DFT results

Ba4PtTi2O10 in Cmce | r²SCAN | K_0: 102 GPa